{"formula": "Ru(hfac)2(CO)2 adsorbed on Ru(0001) precovered with 15.7 Zn per nm²", "case": "1.59 nm² cell, hfac: hexafluoroacetylacetonate", "xc": "rev-vdW-DF2", "maximum Ru-C bond length within the adsorbate [Å]": 1.88, "maximum C-O bond length within the adsorbate [Å]": 1.27, "maximum Ru-O bond length within the adsorbate [Å]": 2.08, "longest C-C bond length in the adsorbate [Å]": 1.54, "internal C-F bond length of the adsorbate [Å]": 1.35}